DFT (PBEsol) run on HfTa2C3 (P-3m1), B substituting for C (next to 3 Hf and 3 Ta), 1 in 12 finished: unit-cell parameter a = 3.184 Å, c lattice constant = 7.805 Å, ⟨d⟩ from the doped site to its 6 NNs = 2.279 Å, change in average atomic volume = 0.763 %
rev-vdW-DF2 run on matlockite-type bismuth oxyiodide, Ge at the Bi position (Ge_Bi), site fraction 1/8 finished: unit-cell parameter a = 3.975 Å, c lattice constant = 9.234 Å, ⟨d⟩ from the doped site to its 4 NNs = 2.012 Å, change in average atomic volume = -1.660 %
DFT (PBE) run on ordered Si₀.₅Ge₀.₅ (No. 44), As at the Ge position (As_Ge), -1.2% biaxial strain in the (110) plane, 1/16 doping finished: unit-cell parameter a = 3.921 Å, b = 4.006 Å, c lattice constant = 5.545 Å, ⟨d⟩ from the doped site to its 4 NNs = 2.451 Å, change in average atomic volume = 0.380 %
DFT (PBEsol) run on WCr2P3 (P-6m2) finished: unit-cell parameter a = 3.111 Å, c lattice constant = 9.100 Å
DFT (PBEsol) run on sodium bifluoride (NaHF₂) (No. 166), Li at the Na position (Li_Na), site fraction 1/8 finished: unit-cell parameter a = 3.428 Å, c lattice constant = 13.68 Å, ⟨d⟩ from the doped site to its 6 NNs = 2.115 Å, change in average atomic volume = -3.950 %
DFT (PBEsol) run on Si₅C₃Ge₂ (No. 160), B at the C position (B_C) (site 3 of 3), B doping level: 8.33% finished: unit-cell parameter a = 3.259 Å, c lattice constant = 44.57 Å, ⟨d⟩ from the doped site to its 4 NNs = 1.966 Å, change in average atomic volume = 1.556 %
DFT (PBEsol) run on Zn₂Mg₅O₇ (No. 166), Al at the Mg position (Al_Mg) (site 3 of 3), Al doping level: 6.67% finished: unit-cell parameter a = 3.005 Å, c lattice constant = 51.41 Å, ⟨d⟩ from the doped site to its 6 NNs = 1.975 Å, change in average atomic volume = 1.237 %
DFT (PBEsol) run on AgIn (P-6m2) finished: unit-cell parameter a = 3.190 Å, c lattice constant = 4.522 Å, ρ_calc = 9.279 g cm⁻³, mean NN distance = 2.916 Å, shortest interatomic contact = 2.916 Å
DFT (PBE) run on Cu₄CaLi (No. 65), +0.5% biaxial strain in the (100) plane ({11-20} of the parent hexagonal lattice) (remark: doubtful) finished: unit-cell parameter a = 5.015 Å
DFT (PBEsol) run on Ni4AlAs3 (P-6m2) finished: unit-cell parameter a = 3.610 Å, c lattice constant = 9.759 Å
DFT (PBEsol) run on WZrC₂ (No. 187) finished: unit-cell parameter a = 3.097 Å, c lattice constant = 5.391 Å, ρ_calc = 11.09 g cm⁻³, mean NN distance = 2.207 Å, shortest interatomic contact = 2.173 Å
DFT (r2SCAN) run on aluminum nitride (AlN), Cd at the Al position (Cd_Al), site fraction 1/18 finished: unit-cell parameter a = 3.126 Å, c lattice constant = 5.044 Å, ⟨d⟩ from the doped site to its 4 NNs = 2.171 Å, change in average atomic volume = 2.780 %